Computed values

Compound & Symmetry & System & Method & Remark & Surface energy [J/m²] \\
\hline
NbAu2Zn3 & P4/mmm & (101) surface, 8.3 Å film & DFT-PBEsol & - & 1.5 \\
Pd$_{4}$PtNb & Cmmm, No. 65 & (100) facet, t$_{film}$ = 3.9 Å & DFT-r2SCAN & - & 2.0 \\
HfRhNiSn & F-43m & (110) surface, 9.0 Å film & r2SCAN+rVV10 & - & 1.7 \\
Zn$_{2}$GeTe$_{4}$ & I$\bar{4}$2m, No. 121 & (101) facet, t$_{film}$ = 10.6 Å & DFT-PBEsol & - & 0.3 \\
TiWP2 & P-3m1 & (11-20) surface, 11.2 Å film & DFT-r2SCAN & - & 1.9 \\
MgPd2Cu & Fm-3m & (110) surface, 4.3 Å film & r2SCAN+SOC & doubtful: it includes the strain energy of another functional's geometry & 1.4 \\
NbNa$_{3}$Se$_{4}$ & I$\bar{4}$3m, No. 217 & (001) facet, t$_{film}$ = 11.0 Å & DFT-PBEsol & - & 0.2 \\
Pd$_{2}$AsTe & P2$_{1}$/c, No. 14 & (100) facet, t$_{film}$ = 8.1 Å & DFT-r2SCAN & - & 0.3 \\